Formula & Space group & System & Method & Theoretical energy band gap [eV] \\
\hline
C6H12N2S4 & P-1 & at 1 GPa & r²SCAN+D3(BJ) & 0.53 \\